First-principles data

compound  space group  functional  average volume per atom [Å3/atom]
Nb3Mo3Ge2Si  P-62m  SevenNet-0 (machine-learned potential)  16.2